Calculated properties

With r2SCAN+D3(BJ)-ATM, we obtain for neutral Ta_W (next to 8 W) in TaW8 (I4/mmm, #139) (27-atom cell, Ta-rich) an E_form of -0.42 eV.

With DFT (LDA), we obtain for neutral Pd_Au (site 2 of 2) in PdAu4Ag5 (P4/mmm, #123) (40-atom cell, from the pure elements) (remark: doubtful: it includes the strain energy of another functional's geometry) an E_form of 0.02 eV.

Calculations on a neutral La vacancy in La3RhAl3Ge2 (P31m) (27-atom cell, from the pure elements) with DFT-HSE06 (remark: doubtful: it includes the strain energy of another functional's geometry) yield an E_form of 3.77 eV.

Calculations on neutral Se_S (site 2 of 4) in Pb4S3Se (P-1, #2) (32-atom cell, from the pure elements) with MACE-MPA-0 (machine-learned potential) yield an E_form of -0.05 eV.

Calculations on neutral V_Mg in SrMgAl3 (I-4m2, #119) (45-atom cell, from the pure elements) with DFT-HSE06 (remark: doubtful: it includes the strain energy of another functional's geometry) yield an E_form of 1.12 eV.

With vdW-DF2, we obtain for a neutral Si-on-Ge antisite (next to 1 Si and 3 Sn) in Sn4SiGe3 (Pm) (32-atom cell, from the pure elements) (remark: doubtful: it includes the strain energy of another functional's geometry) an E_form of 0.00 eV.

With PET-OMat-S (machine-learned potential), we obtain for neutral Ga_Al (site 3 of 3) in In3GaAl3N7 (Cm, #8) (42-atom cell, from the pure elements) an E_form of 1.81 eV.

Calculations on neutral V_Pb (site 1 of 3) in Mg2Pb3S3Se2 (Cm, #8) (30-atom cell, from the pure elements) with DFT (LDA) (remark: doubtful: it includes the strain energy of another functional's geometry) yield an E_form of 2.50 eV.

With optB86b-vdW, we obtain for neutral V_Ge (site 7 of 11) in Ge11Si5 (P3m1, #156) (48-atom cell, Si-rich) (remark: doubtful: it includes the strain energy of another functional's geometry) an E_form of 1.49 eV.

Calculations on a neutral Pt interstitial in ScPt3Ga3 (R-3) (28-atom cell, from the pure elements) with DFT-HSE06 (remark: doubtful: it includes the strain energy of another functional's geometry) yield an E_form of 0.76 eV.

With SCAN, we obtain for neutral Se_Te in Al2TeSe4 (I4/m, #87) (28-atom cell, from the pure elements) (remark: doubtful: it includes the strain energy of another functional's geometry) an E_form of 0.44 eV.

Calculations on neutral V_C (next to 2 Nb and 4 Ta) in HfTa4Nb2C7 (C2/m, #12) (28-atom cell, from the pure elements) with r2SCAN+SOC (remark: doubtful: it includes the strain energy of another functional's geometry) yield an E_form of 0.68 eV.

With DFT-r2SCAN, we obtain for neutral V_Mo in MoPtPdNi (P4mm, #99) (32-atom cell, from the pure elements) an E_form of 2.22 eV.

Calculations on neutral V_Pt in ScTi2PtN (I4/mcm, #140) (30-atom cell, from the pure elements) with r2SCAN+SOC (remark: doubtful: it includes the strain energy of another functional's geometry) yield an E_form of 4.53 eV.

Calculations on neutral O_i in Y3ZnAl2 (P4/mmm, #123) (24-atom cell, from the pure elements) with DFT-PBEsol yield an E_form of -5.00 eV.

Calculations on a neutral O interstitial in Sc3Pd2Ni (P4/mmm) (24-atom cell, from the pure elements) with DFT-r2SCAN yield an E_form of -3.26 eV.

Calculations on neutral V_Ir (12-fold site) in Y2HfIr3 (P4/mmm, #123) (24-atom cell, from the pure elements) with PET-OMat-S (machine-learned potential) yield an E_form of 1.39 eV.

Calculations on a neutral La-on-Pd antisite in LaPdAuSn2 (P-1) (30-atom cell, from the pure elements) with DFT-r2SCAN yield an E_form of 2.84 eV.

Calculations on a neutral Si vacancy (4-fold site) in YNi3Si3 (I4/mmm) (28-atom cell, from the pure elements) with DFT-HSE06 (remark: doubtful: it includes the strain energy of another functional's geometry) yield an E_form of 2.51 eV.

With DFT-HSE06, we obtain for neutral V_Zn in AlB2-type ScZn2 (36-atom cell, Sc-rich) (remark: doubtful: it includes the strain energy of another functional's geometry) an E_form of 1.23 eV.

Calculations on neutral V_F in BiSF (P63mc, #186) (24-atom cell, from the pure elements) with SCAN+rVV10 (remark: doubtful: it includes the strain energy of another functional's geometry) yield an E_form of 4.29 eV.

With N12, we obtain for neutral Ga_La in LaRh2CoGa4 (R-3m, #166) (32-atom cell, from the pure elements) (remark: doubtful: it includes the strain energy of another functional's geometry) an E_form of 3.26 eV.

Calculations on neutral Rh_Cu in ScRhCu4 (F-43m, #216) (24-atom cell, from the pure elements) with DFT-HSE06 (remark: doubtful: it includes the strain energy of another functional's geometry) yield an E_form of -0.32 eV.

Calculations on neutral Sc_Zr (next to 12 Zn and 4 Zr) in ScZr3Zn8 (P3m1, #156) (36-atom cell, from the pure elements) with SG4 (remark: doubtful: it includes the strain energy of another functional's geometry) yield an E_form of -0.02 eV.

With DFT-PBEsol, we obtain for a neutral La vacancy (8-fold site) in La8SiBi5 (I-4) (28-atom cell, from the pure elements) an E_form of 2.08 eV.

Calculations on a neutral C interstitial in Co2Pt (I4/mmm) (27-atom cell, Pt-rich) with OFR2 (remark: doubtful: it includes the strain energy of another functional's geometry) yield an E_form of 0.94 eV.

With TM, we obtain for a neutral H interstitial in Hf4SnGe (P4/mcc) (24-atom cell, from the pure elements) (remark: doubtful: it includes the strain energy of another functional's geometry) an E_form of -1.06 eV.

Calculations on neutral V_In (site 2 of 4) in In4AlP4Sb (Cm, #8) (30-atom cell, from the pure elements) with DFT-r2SCAN yield an E_form of 4.15 eV.

Calculations on neutral V_Te (site 5 of 9) in Bi5SbTe9 (P3m1, #156) (45-atom cell, from the pure elements) with PBEsol+D3(BJ) (remark: doubtful: it includes the strain energy of another functional's geometry) yield an E_form of 2.48 eV.

With DFT-r2SCAN, we obtain for neutral V_Mo (site 4 of 5) in Mo12PtSi3 (Pmmm, #47) (32-atom cell, from the pure elements) an E_form of 2.69 eV.

With DFT-PBEsol, we obtain for neutral Sr_Nb in double perovskite Sr2CoNbO6 (Fm-3m, #225) (40-atom cell, from the pure elements) (remark: doubtful) an E_form of 7.39 eV.

Calculations on neutral Ge_Sn (site 4 of 5) in Sn5Ge2Si5 (P3m1, #156) (36-atom cell, from the pure elements) with PET-OMat-S (machine-learned potential) yield an E_form of -0.15 eV.